With EAM (force field), we obtain for the (010) surface of WMo (Cmmm) (13.5 Å film) a surface formation energy of 2.4 J/m².
With PET-OMat-S (machine-learned potential), we obtain for the (11-20) surface of NiCuAl (P3m1) (5.3 Å film) a surface formation energy of 1.5 J/m².
Calculations on the (111) surface of Nb (Im-3m) (4.8 Å film) with ADP (force field) (remark: doubtful: this method may have relaxed the cell to another structure than the given one) yield a surface formation energy of 1.7 J/m². As measured, Nb (Im-3m) has a mean surface energy of 2.1 J/m² (high temperature, printed temperature unit doubtful).
With PW91, we obtain for the (100) surface of NbMo (Cmmm) (12.8 Å film) (remark: doubtful: it includes the strain energy of another functional's geometry) a surface formation energy of 3.0 J/m².
With rVV10, we obtain for a (100)-oriented ferroelectric orthorhombic HfO2 surface (5.2 Å film) (remark: doubtful: it includes the strain energy of another functional's geometry) a surface formation energy of 1.5 J/m².
With DFT (PBE), we obtain for a (11-20)-oriented rhombohedral LuScPt2Bi2 surface (R3m) (7.0 Å film) a surface formation energy of 1.0 J/m².
With PET-MAD-S 1.6 (machine-learned potential), we obtain for a (11-20)-oriented rhombohedral Cu2PBr surface (R3m) (7.3 Å film) (remark: doubtful: the cells may differ in a second way, such as a distortion that only some of them made, so their differences needn't come from the stated change) a surface formation energy of -0.2 J/m².
With DFT (PBEsol), we obtain for a (010)-oriented orthorhombic CdHg2Te3 surface (Imm2) (13.8 Å film) (remark: doubtful: the reference from which the result counts may be unsound) a surface formation energy of 0.2 J/m².
With DFT (PBEsol), we obtain for a (110)-oriented B11 TiCu surface (8.8 Å film) a surface formation energy of 2.3 J/m².
Calculations on a (110)-oriented cubic Cr surface (Im-3m) (4.0 Å film) with RPBE (remark: doubtful) yield a surface formation energy of 3.1 J/m². Measurements on Cr (bcc, Im-3m) find a mean surface energy of 2.2 J/m².
With DFT (PBEsol), we obtain for the (001) surface of PdSb2 (C2/c) (12.0 Å film) a surface formation energy of 0.8 J/m².
With MEAM (force field), we obtain for a (10-10)-oriented hexagonal CoPd surface (P63/mmc) (6.9 Å film) a surface formation energy of 1.9 J/m².
Calculations on a (100)-oriented orthorhombic Ta2O5 surface (Cmmm) (9.7 Å film) with MACE-MPA-0 (machine-learned potential) yield a surface formation energy of 0.7 J/m².
Calculations on a (100)-oriented orthorhombic MgNiF4 surface (Cmmm) (13.2 Å film) with DFT (PBE) yield a surface formation energy of 0.6 J/m².
With SevenNet-l3i5 (machine-learned potential), we obtain for a (010)-oriented orthorhombic ZrTiN surface (Cmmm) (3.8 Å film) a surface formation energy of 1.8 J/m².
With DFT (PBEsol), we obtain for a (11-20)-oriented rhombohedral Fe2Ni2AsP surface (R-3m) (7.4 Å film) a surface formation energy of 1.5 J/m².
Calculations on a (100)-oriented tetragonal Zn5S2Se2Te surface (I-4m2) (8.1 Å film) with SevenNet-l3i5+D3(BJ) (machine-learned potential) yield a surface formation energy of 0.6 J/m².
With DFT-LDA, we obtain for a (110)-oriented half-Heusler ZrNiSn surface (6.4 Å film) a surface formation energy of 2.2 J/m².
Calculations on the (110) surface of NiMg (Pm-3m) (12.8 Å film) with SevenNet-l3i5 (machine-learned potential) yield a surface formation energy of 1.0 J/m².
Calculations on a (11-20)-oriented rhombohedral Cd2HgZn2S5 surface (R3m) (6.1 Å film) with MACE-MPA-0 (machine-learned potential) yield a surface formation energy of 0.3 J/m².
With PET-OMAD-S+D3(BJ) (machine-learned potential), we obtain for a (11-20)-oriented hexagonal ZnS surface (3.8 Å film) a surface formation energy of 0.7 J/m².
With BLYP, we obtain for a (0001) slab of quartz (SiO2) (P3121) (5.5 Å film) (remark: doubtful: it includes the strain energy of another functional's geometry) a surface formation energy of 2.1 J/m². As measured, SiO2 (quartz, P3121) has a mean surface energy of 0.78 J/m² (powder).
Calculations on a (001)-oriented monoclinic PtNi3 surface (C2/c) (3.7 Å film) with DFT (PBE) yield a surface formation energy of 2.0 J/m².
Calculations on a (11-20)-oriented rhombohedral ordered Mg0.75Zn0.25O surface (R-3m) (6.0 Å film) with DFT (PBEsol) yield a surface formation energy of 2.1 J/m².
Calculations on a (11-20)-oriented rhombohedral CaHfO2F2 surface (R3m) (5.5 Å film) with SevenNet-l3i5 (machine-learned potential) yield a surface formation energy of 0.6 J/m².
With PET-OMat-S (machine-learned potential), we obtain for a (100)-oriented orthorhombic Sr2CuO3 surface (Immm) (5.3 Å film) a surface formation energy of 1.4 J/m².
With SevenNet-l3i5 (machine-learned potential), we obtain for a (10-10)-oriented trigonal Al6C3SeS2 surface (P31m) (15.5 Å film) a surface formation energy of 0.9 J/m².
Calculations on a (010)-oriented orthorhombic YCoC2 surface (Amm2) (4.5 Å film) with r2SCAN meta-GGA (remark: doubtful: it includes the strain energy of another functional's geometry) yield a surface formation energy of 2.4 J/m².
With CHGNet 0.3.0 (machine-learned potential), we obtain for the (11-20) surface of NaTaO3 (R3c) (8.2 Å film) a surface formation energy of 1.0 J/m².
With MACE-MPA-0 (machine-learned potential), we obtain for a (010)-oriented orthorhombic MgCdZn2O4 surface (Amm2) (7.8 Å film) a surface formation energy of 2.0 J/m².
With DFT (PBEsol), we obtain for a (11-20)-oriented hexagonal CsNiCl3 surface (P63/mmc) (7.1 Å film) a surface formation energy of 0.2 J/m².
Calculations on a (001)-oriented monoclinic Pt2Ni3 surface (C2/m) (12.6 Å film) with MEAM (force field) yield a surface formation energy of 2.0 J/m².